First-principles data

[harmonic transition-state theory on RPBE//rev-vdW-DF2] Ru(CH₃C(CH)C(CH₂)CH₃)(CO)₃(a) → Ru(CO)₃(a) + CH₃C(CH)C(CH₂)CH₃(a) on ruthenium (10-11) (remark: a ligand is bound by another atom than usual): log₁₀(k_−1/s⁻¹), reverse step, per site with θ = 1 for each reacting adsorbate, T = 300 °C = 8.6
[harmonic transition-state theory on r2SCAN+rVV10//rev-vdW-DF2] the reaction cyclo[C(CCH)CHCHCHCHCH]* → cyclo[C(CCH)CCHCHCHCH]* + H* on Mo(110) precovered with 10.7 O per nm², 1.12 nm² cell (remark: the same calculation in rev-vdW-DF2 missed its lab check on clean surfaces' barriers; the layer rearranges into a higher form than its reference, and a lower one may exist; the layer rearranges into a lower form than its reference; the layer has a lower arrangement that the search missed): log₁₀(k_−1/s⁻¹), reverse step, per site with θ = 1 for each reacting adsorbate, T = 300 °C = 3.2
[harmonic transition-state theory on RPBE//rev-vdW-DF2] the reaction SiH3SiHSiH3* → SiH3SiH* + SiH3* on Si-terminated CoSi2(111) (remark: the saddle has no imaginary mode on a rigid slab): log₁₀(k_−1/s⁻¹), reverse step, per site with θ = 1 for each reacting adsorbate, T = 300 °C = 7.6
[harmonic transition-state theory on optB88-vdW//rev-vdW-DF2] the reaction CCHCHC* → CHCHC* + C* on Si/Ti-terminated C54-TiSi2(131) (axes a < b < c) (remark: the same calculation in rev-vdW-DF2 missed its lab check on barriers; the surface itself rearranges; the saddle has no imaginary mode on a rigid slab; the barrier may be too low, as DFT didn't follow the whole path): log₁₀(k_−1/s⁻¹), reverse step, per site with θ = 1 for each reacting adsorbate, T = 300 °C = 2.8
[harmonic transition-state theory on RPBE//rev-vdW-DF2] the reaction Co(tmeda)Cl2* + Al(CH3)2Cl* → Co(tmeda)Cl* + Al(CH3)2Cl2* on Al/Co-terminated CoAl(110), tmeda: tetramethylethylenediamine (remark: a bond is so stretched that an adsorbate may be little more than its pieces; a pose with a barely broken bond is lower; may include the slab's own magnetism; close to its periodic image, so may depend on the cell's size; only an estimate, as no saddle converged; further bonds break past the saddle): log₁₀(k_−1/s⁻¹), reverse step, per site with θ = 1 for each reacting adsorbate, T = 300 °C = -6.0
[harmonic transition-state theory on r2SCAN+rVV10//rev-vdW-DF2] the reaction SiIN(CH3)2* → N(CH3)2* + SiI* on Si-terminated NbSi2(10-12) (remark: the same calculation in rev-vdW-DF2 missed its lab check on barriers; a pose with a barely broken bond is lower): log₁₀(k_−1/s⁻¹), reverse step, per site with θ = 1 for each reacting adsorbate, T = 300 °C = 6.5
[harmonic transition-state theory on r2SCAN+rVV10//rev-vdW-DF2] WOCl₄(a) → WOCl₃(a) + Cl(a) on the W(110) facet (remark: the same calculation in rev-vdW-DF2 missed its lab check on barriers; it probably has a faster way to split; no saddle, as the path falls straight to the products): log₁₀(k_−1/s⁻¹), reverse step, per site with θ = 1 for each reacting adsorbate, T = 300 °C = 1.9, log10 of the reaction probability per incident gas molecule at 300 °C = 0.0
[harmonic transition-state theory on r2SCAN+rVV10//rev-vdW-DF2] SiHI₃(ads) → SiI₃(ads) + H(ads) on Si-terminated tetragonal MoSi₂(112) (remark: the same calculation in rev-vdW-DF2 missed its lab check on barriers; further bonds break past the saddle): log₁₀(k_−1/s⁻¹), reverse step, per site with θ = 1 for each reacting adsorbate, T = 300 °C = -1.8, log10 of the reaction probability per incident gas molecule at 300 °C = -0.2
[harmonic transition-state theory on RPBE//rev-vdW-DF2] reaction Mo((CH3)3CN)2(N(CH3)2)2(NH)* + H* → Mo((CH3)3CN)2(N(CH3)2)(NH)* + HN(CH3)2* on Mo/N-terminated β-Mo2N(001) (remark: the program warned about an electronic state): log₁₀(k_−1/s⁻¹), reverse step, per site with θ = 1 for each reacting adsorbate, T = 300 °C = -12.8
[harmonic transition-state theory on RPBE//rev-vdW-DF2] H₂O* + Cl* -> HCl* + OH* step on the Al-terminated Al₃Ti(110) slab: log₁₀(k_−1/s⁻¹), reverse step, per site with θ = 1 for each reacting adsorbate, T = 300 °C = 9.5
[harmonic transition-state theory on rev-vdW-DF2] *SiF₂N(CH₃)₂ → *SiFN(CH₃)₂ + *F on the Ni/Si-terminated NiSi(111) facet (remark: this method missed its lab check on barriers; the surface itself rearranges; no saddle, as the path falls straight to the products): log₁₀(k_−1/s⁻¹), reverse step, per site with θ = 1 for each reacting adsorbate, T = 300 °C = 5.0
[harmonic transition-state theory on r2SCAN+rVV10//rev-vdW-DF2] reaction Cu(CH3)* → Cu* + CH3* on Al-terminated θ-CuAl2(001) (remark: the same calculation in rev-vdW-DF2 missed its lab check on barriers; the surface itself rearranges; the saddle has no imaginary mode on a rigid slab): log₁₀(k_−1/s⁻¹), reverse step, per site with θ = 1 for each reacting adsorbate, T = 300 °C = 8.3
[harmonic transition-state theory on r2SCAN+rVV10//rev-vdW-DF2] elementary step cyclo[C(CH₂CH₃)(O)CHCHCHCH]* + O* -> cyclo[C(CH₂CH₃)(O)CHCCHCH]* + OH* on the Rh(211) surface (remark: the same calculation in rev-vdW-DF2 missed its lab check on barriers; the slab's lower magnetic state isn't used): log₁₀(k_−1/s⁻¹), reverse step, per site with θ = 1 for each reacting adsorbate, T = 300 °C = 5.2
[harmonic transition-state theory on optB88-vdW//rev-vdW-DF2] the reaction SiI2N(C(CH3)(NCH3))(CH3)* → Me-amd* + SiI2* on Ni-terminated δ-Ni2Si(100) (axes b < a < c), Me-amd: N,N'-dimethylacetamidinate (remark: the same calculation in rev-vdW-DF2 missed its lab check on barriers; a bond is so stretched that an adsorbate may be little more than its pieces; the barrier may be too low, as DFT didn't follow the whole path): log₁₀(k_−1/s⁻¹), reverse step, per site with θ = 1 for each reacting adsorbate, T = 300 °C = 6.3
[harmonic transition-state theory on RPBE//rev-vdW-DF2] CpTiCl3* + Al(CH₃)₂Cl* → CpTiCl2* + Al(CH₃)₂Cl₂* on the Al-terminated γ-TiAl(110) surface (remark: may include the slab's own magnetism; the program warned about an electronic state; only an estimate, as no saddle converged; further bonds break past the saddle): log₁₀(k_−1/s⁻¹), reverse step, per site with θ = 1 for each reacting adsorbate, T = 300 °C = -1.3
[harmonic transition-state theory on RPBE//rev-vdW-DF2] process Al(Me-amd)(CH₃)₂_ad → Al(Me-amd)(CH₃)_ad + CH₃_ad on the Al/Rh-terminated RhAl(110) slab, Me-amd: N,N'-dimethylacetamidinate: log₁₀(k_−1/s⁻¹), reverse step, per site with θ = 1 for each reacting adsorbate, T = 300 °C = 4.6, log10 of the reaction probability per incident gas molecule at 300 °C = -13.1
[harmonic transition-state theory on r2SCAN+rVV10//rev-vdW-DF2] the reaction Ta(CH3)3Cl2* → Ta(CH3)3Cl* + Cl* on Al-terminated Al3Ta(110) (remark: the same calculation in rev-vdW-DF2 missed its lab check on barriers): log₁₀(k_−1/s⁻¹), reverse step, per site with θ = 1 for each reacting adsorbate, T = 300 °C = -4.6, log10 of the reaction probability per incident gas molecule at 300 °C = -3.3
[harmonic transition-state theory on RPBE//rev-vdW-DF2] elementary step SiCl₃CH₃* + * → CH₃* + SiCl₃* on tetragonal WSi₂(112) with Si termination (remark: only an estimate, as no saddle converged): log₁₀(k_−1/s⁻¹), reverse step, per site with θ = 1 for each reacting adsorbate, T = 300 °C = -14.9, log10 of the reaction probability per incident gas molecule at 300 °C = -24.0